Computed values

PBEsol gives C diffusion along the Σ3 (112)[1-10] symmetric tilt grain boundary in fcc Ir (remark: the same calculation in r2SCAN missed its lab check) a segregation energy from the Ir lattice interior, most stable bulk site as reference (negative = stable segregation) of -1.11 eV.